carbon (No. 227), stretched along [111], otherwise unconstrained
functional: r2SCAN meta-GGA
strain energy (at 13.8% tensile strain): 277.6 meV/atom
strain energy (at 15% tensile strain): 312.7 meV/atom

bare Mo(110), MoCl5 adsorbed on a full inhibitor layer of 3-hexyne (bound by hexyne → C6H9* + ½ H2; 3.3 per nm²), less one molecule per cell,, 1.54 nm² cell
functional: optB88-vdW//r²SCAN+rVV10
remark: not checked against measurements
molecular adsorption energy (negative if bound): -4.46 eV

zincblende boron phosphide, gallium at the boron position, electrically neutral
functional: HSE06 (partly with r²SCAN force constants) + T-matrix and Boltzmann transport
remark: the same calculation in r2SCAN missed its lab check
threshold defect concentration (lowering the lattice thermal conductivity at 300 K by 10%): 1.4e+18 cm⁻³
threshold defect concentration (lowering the lattice thermal conductivity at 300 K by 50%): 3.4e+19 cm⁻³

niobium trialuminide (No. 139), (110) surface plane, D022 structure, 16.3 Å slab, relaxed in the 1×1 cell, cut between atomic planes 1.35 Å apart, with Al outermost on one side and Nb and Al on the other, on the side cut with Al outermost, for the Nb atom 1.22 Å below the outermost atom
functional: r2SCAN meta-GGA
remark: r2SCAN probably overstates the clean faces' magnetism
outward displacement from the bulk site: 0.02 Å
lateral displacement from the bulk site: 0.01 Å
Bader charge: -0.18 e
shortest Nb-Al distance: 2.717 Å

gas-phase reaction B(NMe2) → B + NMe2
functional: CCSD(T)//PBE0-D3(BJ)
remark: not checked against measurements
bond dissociation enthalpy at 298 K: 496.3 kJ/mol

amorphous SiOCN with 11 at.% H (Si40O40N18C10H14 model), one NO molecule, at one cell's bottleneck, in a ring of 8 Si, 1 C, 2 N and 5 O atoms, centred 2.2 Å from the nearest atom of the undisturbed glass, closest contact O to H 2.24 Å, at the transition state
functional: r²SCAN+rVV10
remark: the glass is a bond-switching model; the search can miss sites where the gas takes an electron or reacts; the top is approximate, as no saddle converged
harmonic wavenumber of the guest with the glass held still (highest mode): 1950 cm-1
harmonic wavenumber of the guest with the glass held still (2nd highest mode): 220 cm-1
harmonic wavenumber of the guest with the glass held still (3rd highest mode): 190 cm-1
harmonic wavenumber of the guest with the glass held still (4th highest mode): 180 cm-1
harmonic wavenumber of the guest with the glass held still (5th highest mode): 150 cm-1

amorphous InGaZnO4, Ga atom (with a share of the trapped electrons; neighbours O at 1.86, 1.87 and 1.99 Å; nearest metal Zn at 2.34 Å; 3.66 Å from the defect) at interstitial H (charge -1; as a hydroxyl; nearest metals Zn at 2.4 Å, Zn at 2.5 Å, Zn at 2.6 Å, In at 2.6 Å and Ga at 2.8 Å)
functional: LAK ΔSCF on r²SCAN geometries
remark: not checked against measurements; a learned potential made the glass; it may ionize in a larger cell; metals trap two of the electrons, and in HSE06 such forms are almost never as stable as charge +1; without the cell's charged background, about 0.2 eV higher per unit of positive charge
core-level Ga 2p binding-energy shift (relative to its element's mean in the defect-free film): -0.78 eV

short-circuited Ru(0001)/Pca2_1-Hf0.5Zr0.5O2(111)/Ru(0001) heterostructure, 6 cation planes thick, ordered alloy, hcp Ru strained to fit the film, abrupt single-domain model, polarization counted from cubic fluorite, polarized from bottom to top, with one added O atom in the bottom electrode, one per 45 Å², neutral cell, planes counted from the interface that the polarization points away from
functional: r²SCAN+rVV10
remark: not checked against measurements
density of states at the Fermi level in cation plane 1: 0.039 per eV per cation
density of states at the Fermi level in cation plane 2: 0.0020 per eV per cation
density of states at the Fermi level in cation plane 3: 0.00011 per eV per cation
density of states at the Fermi level in cation plane 4: 0.00029 per eV per cation
density of states at the Fermi level in cation plane 5: 0.0058 per eV per cation
density of states at the Fermi level in cation plane 6: 0.11 per eV per cation